Computed values

Formula, Case, Functional, Remark, E_act vs. separately adsorbed reactants [eV]
cyclo[C(CHCH3)CHCHCHCH]_ad + O_ad → cyclo[C(CHCH2)CHCHCHCH]_ad + OH_ad on the (110) surface of Mo, -, rev-vdW-DF2, this method missed its lab check, 1.12
reaction Ru(tmm)(CO)3* + O* → Ru(tmm)(CO)2* + CO2* on Ru(0001) precovered with 5.0 O per nm², "1.59 nm² cell, tmm: trimethylenemethane", r²SCAN+rVV10//rev-vdW-DF2, the same calculation in rev-vdW-DF2 missed its lab check on clean surfaces' barriers, 1.51
adsorbed BF + adsorbed H → adsorbed HF + adsorbed B over Ir(111), -, optB88-vdW//rev-vdW-DF2, "the same calculation in rev-vdW-DF2 missed its lab check; the saddle is only one stage's, and another may be higher; DFT didn't follow the whole path", 2.30
the reaction Rh(CH2CHCHCH2)* + O* → Rh* + CH2CHCHCH2O* on Rh(211), -, optB88-vdW//rev-vdW-DF2, "the same calculation in rev-vdW-DF2 missed its lab check; the saddle is only one stage's, and another may be higher; DFT didn't follow the whole path", 1.86